DFT (r2SCAN) predicts that SrTiV2O8 (P-3m1) (+1.2% biaxial strain in the (11-20) plane) (remark: doubtful) has a hole mass (harmonic mean over directions) of 2.079 m_e.

hybrid DFT (HSE06) predicts that Hf3Pt2NiAl3 (P-62m, hexagonal) (+0.8% uniaxial deformation along [0001]) has a computed band gap of 0.00 eV.